{"formula": "rhombohedral KCmTe2", "sg": "No. 166", "xc": "r2SCAN+rVV10", "nearest neighbours (Cm–Te) [Å]": 3.15, "nearest neighbours (K–Te) [Å]": 3.49}
{"formula": "monoclinic C13H13Cl2NO", "sg": "No. 4", "xc": "r2SCAN+rVV10", "quadrupole coupling size (N) [MHz]": 6.62, "highest NQR line (N) [MHz]": 6.07}
{"formula": "triclinic NaAgAu2Br6", "sg": "No. 1", "xc": "r2SCAN+rVV10", "mean Bader basin volume (Na) [Å³]": 10.3, "mean Bader basin volume (Ag) [Å³]": 20.5, "mean Bader basin volume (Au) [Å³]": 23.4, "mean Bader basin volume (Br) [Å³]": 34.8}
{"formula": "tetragonal Ca2PdAu3Ga4", "sg": "No. 115", "xc": "r2SCAN", "states at Fermi level with spin-orbit coupling [per eV per atom]": 0.41}
{"formula": "trigonal NaCuNiF6", "sg": "No. 163", "xc": "r2SCAN+U", "quadrupole coupling size (Cu) [MHz]": 0.873, "highest NQR line (Cu) [MHz]": 0.436, "field gradient Vzz (Ni) [×10²¹ V/m²]": 0.41, "field gradient's asymmetry (Ni)": 0.00, "quadrupole coupling size (Ni) [MHz]": 1.59, "highest NQR line (Ni) [MHz]": 0.795}
{"formula": "cubic Sr2Au6Ga", "sg": "No. 225", "xc": "r2SCAN", "mean Bader basin volume (Sr) [Å³]": 17.9, "mean Bader basin volume (Au) [Å³]": 25.5, "mean Bader basin volume (Ga) [Å³]": 12.6}
{"formula": "rhombohedral LaY2Al9", "sg": "No. 166", "xc": "r2SCAN", "width of hyperbolic range [eV]": 0.00, "mean interband ε2 from 800 to 2500 nm": 63}
{"formula": "rhombohedral Sc2Mg2Ag3", "sg": "No. 166", "xc": "r2SCAN", "plasma frequency [eV]": 3.39, "rms Fermi velocity [×10⁵ m/s]": 4.31, "resistivity times mean free path [×10⁻¹⁶ Ω m²]": 19.5, "lowest plasma frequency [eV]": 3.10, "highest plasma frequency [eV]": 3.91, "resistivity times mean free path along best axis [×10⁻¹⁶ Ω m²]": 15.0}
{"formula": "Hf2Zr4Sn3C3", "sg": "C2/c", "xc": "r2SCAN", "plasma frequency [eV]": 4.20, "rms Fermi velocity [×10⁵ m/s]": 5.70, "resistivity times mean free path [×10⁻¹⁶ Ω m²]": 17.6, "lowest plasma frequency [eV]": 3.17, "highest plasma frequency [eV]": 4.65, "resistivity times mean free path along best axis [×10⁻¹⁶ Ω m²]": 15.2}
{"formula": "orthorhombic PbBiFeTiO6", "sg": "No. 44", "xc": "r2SCAN+U", "electrons per atom (filled shells, O 2p)": 5.0, "band centre from the valence band top (filled shells, O 2p) [eV]": -2.94}
{"formula": "orthorhombic Sb2Te", "sg": "No. 63", "xc": "r2SCAN+rVV10", "states at the Fermi level per eV per atom of its element (Sb 5s)": 0.058, "states at the Fermi level per eV per atom of its element (Sb 5p)": 0.39, "states at the Fermi level per eV per atom of its element (Te 5s)": 0.035, "states at the Fermi level per eV per atom of its element (Te 5p)": 0.47}
{"formula": "alluaudite-type AgMn3(H2AsO4)(AsO4)2", "xc": "r2SCAN+U shifted to the HSE06 gap", "onset of direct absorption at 1 per μm [eV]": 3.82, "calculated onset above band gap [eV]": 0.84, "onset of direct absorption at 10 per μm [eV]": 5.34, "direct absorption at 589 nm [per μm]": 0.00, "efficiency of an ideal solar cell 0.5 μm thick by direct absorption [%]": 0.6}
{"formula": "cubic BaCa3Ir", "sg": "No. 221", "xc": "r2SCAN", "states at Fermi level with spin-orbit coupling [per eV per atom]": 0.49}
{"formula": "Cu3B7O13Cl", "sg": "F-43c", "xc": "r2SCAN+U", "electrons per atom (filled shells, Cl 3p)": 5.7, "band centre from the valence band top (filled shells, Cl 3p) [eV]": -0.52}
{"formula": "orthorhombic CaMgPt2Ga4", "sg": "No. 38", "xc": "r2SCAN", "formation energy [eV/atom]": -0.73}
{"formula": "rhombohedral Cs4CdSb2", "sg": "No. 166", "xc": "r2SCAN+rVV10", "formation energy [eV/atom]": -0.57}
{"formula": "LaMnInTe3", "sg": "Pnma", "xc": "HSE06", "calculated band gap [eV]": 1.66}
{"formula": "monoclinic BaSrAg", "sg": "No. 12", "xc": "r2SCAN", "remark": "metallic, and in good metals electrons carry most of the heat", "bulk over shear modulus": 1.99, "longitudinal sound speed [km/s]": 2.48, "transverse sound speed [km/s]": 1.36, "mean sound speed [km/s]": 1.51, "Debye temperature [K]": 128, "minimum lattice thermal conductivity [W/(m K)]": 0.23}
{"formula": "tetragonal Mn4Co5Zn", "sg": "No. 123", "xc": "r2SCAN", "nearest neighbours (Mn–Co) [Å]": 2.44, "nearest neighbours (Co–Zn) [Å]": 2.48}
{"formula": "hexagonal La5YSn3", "sg": "No. 193", "xc": "r2SCAN", "electrons per atom (filled shells, La 5d)": 2.2, "band centre from the Fermi level (filled shells, La 5d) [eV]": -1.51, "electrons per atom (filled shells, La 4f)": 0.1, "band centre from the Fermi level (filled shells, La 4f) [eV]": -1.07, "electrons per atom (filled shells, Y 4d)": 1.9, "band centre from the Fermi level (filled shells, Y 4d) [eV]": -1.27}
{"formula": "monoclinic Tl2PbMgBr6", "sg": "No. 14", "xc": "r2SCAN+rVV10", "volume [Å³/atom]": 31.7}
{"formula": "tetragonal Sr2In7Ga", "sg": "No. 115", "xc": "r2SCAN", "states at the Fermi level per eV per atom of its element (Sr 4d)": 0.16, "states at the Fermi level per eV per atom of its element (In 5s)": 0.042, "states at the Fermi level per eV per atom of its element (In 5p)": 0.18, "states at the Fermi level per eV per atom of its element (Ga 4s)": 0.064, "states at the Fermi level per eV per atom of its element (Ga 4p)": 0.17}
{"formula": "vacancy-ordered double perovskite Cs2HfCl6", "xc": "r2SCAN+rVV10", "nearest neighbours (Hf–Cl) [Å]": 2.45, "nearest neighbours (Cs–Cl) [Å]": 3.64}
{"formula": "tetragonal MgTi2CoIr2Ga2", "sg": "No. 115", "xc": "r2SCAN", "bulk modulus [GPa]": 177}
{"formula": "orthorhombic Ca5LaAu6", "sg": "No. 65", "xc": "r2SCAN", "mean Bader basin volume (Ca) [Å³]": 13.9, "mean Bader basin volume (La) [Å³]": 21.8, "mean Bader basin volume (Au) [Å³]": 32.9}
{"formula": "C4H4FN3O", "sg": "P21/c", "xc": "r2SCAN+rVV10", "electron density of states mass [m_e]": 3.8, "effective density of conduction states at 300 K [per cm³]": 1.9e+20, "distance to the next conduction band [eV]": 0.00, "hole mass [m_e]": 3.2, "hole density of states mass [m_e]": 3.5, "effective density of valence states at 300 K [per cm³]": 1.6e+20}
{"formula": "cubic Sc6Zn23Si", "sg": "No. 225", "xc": "r2SCAN", "plasma frequency [eV]": 3.18, "rms Fermi velocity [×10⁵ m/s]": 4.24, "resistivity times mean free path [×10⁻¹⁶ Ω m²]": 22.8}
{"formula": "orthorhombic Sr4AgAuN2", "sg": "No. 38", "xc": "HSE06", "calculated band gap [eV]": 0.00}
{"formula": "monoclinic La3Au2As4", "sg": "No. 12", "xc": "r2SCAN+rVV10", "band centre from the Fermi level (filled shells, As 4s) [eV]": -10.57, "electrons per atom (filled shells, As 4p)": 3.8, "band centre from the Fermi level (filled shells, As 4p) [eV]": -2.44}
{"formula": "triclinic C24H22CoN8O4S2", "sg": "No. 2", "xc": "HSE06", "calculated least direct gap [eV]": 3.10}
{"formula": "tetragonal Ti2Pd3Ag", "sg": "No. 123", "xc": "r2SCAN", "absorption of a small sphere in water (400 to 700 nm) [μm²/μm³]": 15, "absorption of a small sphere in water (700 to 1350 nm) [μm²/μm³]": 6.4}
{"formula": "monoclinic BaZnMnF7", "sg": "No. 14", "xc": "r2SCAN+U", "site moments (Mn) [μB]": 3.25}